Task: estimate the r2SCAN result for Rb2Sr(SeO4)2 [R-3m].
Answer: ρ_calc 4.29 g/cm³, energy relative to the most stable decomposition products -6 meV per atom and cohesive energy per atom 4.09 eV/atom

Task: estimate the r2SCAN result for Y3Co8Sn4 [P6_3mc].
Answer: ρ_calc 7.86 g/cm³, energy relative to the most stable decomposition products 83 meV per atom, cohesive energy per atom 4.49 eV/atom and Fermi-level density of states 0.56 per eV per atom

Q: What does r2SCAN give for Ca2Pt2Ge [Fdd2]?
A: The ρ_calc is 8.45 g/cm³, the energy relative to the most stable decomposition products is 10 meV per atom, the cohesive energy per atom is 4.90 eV/atom and the Fermi-level density of states is 0.35 per eV per atom.

Task: estimate the r2SCAN result for CaZnOS [P6_3mc].
Answer: ρ_calc 3.69 g/cm³, energy relative to the most stable decomposition products 5 meV per atom and cohesive energy per atom 4.43 eV/atom
In the lab, it shows a density of 3.66 g/cm³ (hexagonal, calculated from lattice parameters).

Task: estimate the r2SCAN result for rock-salt AgF.
Answer: ρ_calc 7.07 g/cm³, energy relative to the most stable decomposition products 20 meV per atom and cohesive energy per atom 3.01 eV/atom
Experiment gives it a density of 7.076 g/cm³ (293 K) and a cohesive energy of 135.5 kcal/mol (NaCl type).

Q: What does r2SCAN+U give for BiCrO3 [Pnma]?
A: The ρ_calc is 8.80 g/cm³.
In the lab, BiCrO3 (perovskite, C2/c) shows a density of 8.715 g/cm³ (from unit-cell volume).

Q: What does r2SCAN+U give for TiV2O4 [Cmmm]?
A: The ρ_calc is 4.59 g/cm³ and the energy relative to the most stable decomposition products is 56 meV per atom.

Task: estimate the r2SCAN+rVV10 result for RbErS2 [R-3m].
Answer: ρ_calc 5.00 g/cm³ and energy relative to the most stable decomposition products -112 meV per atom

Q: What does r2SCAN give for ZnAlAsS [R3m]?
A: The ρ_calc is 3.89 g/cm³, the energy relative to the most stable decomposition products is 3 meV per atom and the cohesive energy per atom is 3.52 eV/atom.

Q: What does r2SCAN give for BiSc2O2 [I4/mmm]?
A: The ρ_calc is 6.42 g/cm³, the energy relative to the most stable decomposition products is 22 meV per atom, the cohesive energy per atom is 5.98 eV/atom and the Fermi-level density of states is 0.11 per eV per atom.

Q: What does r2SCAN give for MgGe(BO3)2 [R-3]?
A: The ρ_calc is 4.10 g/cm³, the energy relative to the most stable decomposition products is -3 meV per atom and the cohesive energy per atom is 5.98 eV/atom.

Task: estimate the r2SCAN+rVV10 result for SiTe [R-3m].
Answer: ρ_calc 5.00 g/cm³, energy relative to the most stable decomposition products 135 meV per atom, cohesive energy per atom 3.61 eV/atom and Fermi-level density of states 0.07 per eV per atom